Computed values

crystal, system, functional, remark, result
a free-standing (111) film of 5 cation layers cut from polar orthorhombic (Pca21) ZrO2, "polar axis c, at -1.5% biaxial strain, bare", r2SCAN on r2SCAN+rVV10 geometries, not checked against measurements; includes the effect of the field from its faces' net charge, "slab excess energy over the equally strained bulk, divided by the combined area of both faces 1.294 J/m^2; formation energy from unstrained monoclinic (P21/c) bulk 432.7 meV per cation"
unsupported (110) nanosheet comprising 8 cationic layers of c-HfO₂ (Fm-3m), without adsorbed species, one-shot HSE06 on r2SCAN+rVV10 orbitals and geometries, "not checked against measurements; the film left that phase as it relaxed, and what it became depends on the search", "surface excess energy per unit area relative to the parent crystal, averaged over both sides 1.191 J/m^2; energy measured from that of the bulk P21/c monoclinic structure 572.0 meV per cation"